PBEsol predicts that Pb2MgSSe2 (space group Imm2) (-0.75% uniaxial strain along [100]) has a lowest zone-centre optic mode frequency (negative when imaginary) of 38.44 cm⁻¹.
PBEsol predicts that spinel ZnGa2O4 (space group Fd-3m) (+3% uniaxial strain along [110]) has a lowest zone-centre optic mode frequency (negative when imaginary) of 120.2 cm⁻¹.
PBEsol predicts that CsMg$_{4}$PAs$_{2}$ (space group P4/mmm, No. 123) (at 1.5 GPa) has a lowest zone-centre optic mode frequency (negative when imaginary) of 53.12 cm⁻¹.
PBEsol gives Ti$_{2}$Sn intermetallic (space group P6$_{3}$/mmc, No. 194) (-3% biaxial strain in the (0001) plane) a lowest zone-centre optic mode frequency (negative when imaginary) of -35.35 cm⁻¹.
HSE06+D3(BJ) predicts that magnesium platinum selenide (MgPt$_{3}$Se$_{8}$) (space group R$\bar{3}$m, No. 166) has a lowest zone-centre optic mode frequency (negative when imaginary) of 61.67 cm⁻¹.
HSE06 gives In3Al2P2As3 (space group Imm2) (+1.5% shear strain between [100] and [001]) a lowest zone-centre optic mode frequency (negative when imaginary) of 49.94 cm⁻¹.
r²SCAN gives HfGeSe$_{4}$ (space group I4$_{1}$/a, No. 88) (+1.2% uniaxial strain along [100]) a lowest zone-centre optic mode frequency (negative when imaginary) of 54.90 cm⁻¹.
rVV10 predicts that SnBr2 (space group C2/m) (+1.5% uniaxial strain along [100], other dimensions held) has a lowest zone-centre optic mode frequency (negative when imaginary) of 22.45 cm⁻¹.
PBEsol gives TaPt$_{2}$ intermetallic (space group Cmcm, No. 63) (+4.5% shear strain between [001] and [100]) a lowest zone-centre optic mode frequency (negative when imaginary) of 61.06 cm⁻¹.
PBEsol gives CaO3 (space group Aea2) a lowest zone-centre optic mode frequency (negative when imaginary) of 88.83 cm⁻¹, a direction-averaged optical dielectric constant of 3.281 and a zero-frequency electronic refractive index (directional average) of 1.811.
PET-OMat-S (machine-learned potential) gives aluminum nickel phosphide (AlNiP) (space group P4/nmm, No. 129) a lowest zone-centre optic mode frequency (negative when imaginary) of 92.23 cm⁻¹.
rVV10 predicts that ThOHI (space group R$\bar{3}$m, No. 166) has a lowest zone-centre optic mode frequency (negative when imaginary) of 47.83 cm⁻¹.
PBEsol gives PtAuIn$_{2}$ intermetallic (space group P$\bar{3}$m1, No. 164) a lowest zone-centre optic mode frequency (negative when imaginary) of 84.15 cm⁻¹, a phonon-limited basal-plane resistivity at 300 K of 5.695 micro-ohm cm, a c-axis electron-phonon resistivity at 300 K of 14.32 micro-ohm cm, an electron-phonon coupling constant λ of 0.357 and an electron mean free path at 300 K of 15.70 nm.
PET-OMat-S (machine-learned potential) predicts that Ta$_{2}$W$_{4}$Ti intermetallic (space group R$\bar{3}$m, No. 166) has a lowest zone-centre optic mode frequency (negative when imaginary) of 113.3 cm⁻¹.
PET-OMat-S (machine-learned potential) predicts that cesium vanadium chloride (CsVCl$_{6}$) (space group C2/m, No. 12) has a lowest zone-centre optic mode frequency (negative when imaginary) of 38.67 cm⁻¹.
PBEsol predicts that silver calcium scandium fluoride (AgCaScF$_{6}$) (space group P3, No. 143) has a lowest zone-centre optic mode frequency (negative when imaginary) of 17.12 cm⁻¹, a direction-averaged optical dielectric constant of 3.115, a zero-frequency electronic refractive index (directional average) of 1.765 and an optical anisotropy Δn (n$_{e}$ − n$_{o}$) of 0.043.
PBEsol gives Zr$_{3}$GeO$_{8}$ (space group Pmmm, No. 47) a lowest zone-centre optic mode frequency (negative when imaginary) of 65.60 cm⁻¹, a direction-averaged optical dielectric constant of 5.191 and a zero-frequency electronic refractive index (directional average) of 2.278.
PET-MAD-S 1.6 (machine-learned potential) gives Sb$_{4}$AlN$_{5}$ (space group I$\bar{4}$m2, No. 119) a lowest zone-centre optic mode frequency (negative when imaginary) of -244.0 cm⁻¹.
r²SCAN gives vanadium tungsten germanide (VWGe$_{4}$) (space group C2/m, No. 12) a lowest zone-centre optic mode frequency (negative when imaginary) of 141.7 cm⁻¹.
SevenNet-0 (machine-learned potential) predicts that Fe2InGe (space group Fm-3m) (remark: not the ground state) has a lowest zone-centre optic mode frequency (negative when imaginary) of 54.84 cm⁻¹.
r²SCAN gives PbSi$_{4}$C$_{3}$Ge$_{2}$ (space group Cm, No. 8) a lowest zone-centre optic mode frequency (negative when imaginary) of 79.83 cm⁻¹.
r²SCAN predicts that SrAl2O4 (space group P6322) has a lowest zone-centre optic mode frequency (negative when imaginary) of -105.7 cm⁻¹.
PBEsol predicts that BaHgGa2Al (space group I-4m2) has a lowest zone-centre optic mode frequency (negative when imaginary) of 53.24 cm⁻¹.
HSE06 predicts that ordered Sn$_{0.25}$Ge$_{0.375}$Si$_{0.375}$ (space group Cmm2, No. 35) has a lowest zone-centre optic mode frequency (negative when imaginary) of 69.74 cm⁻¹.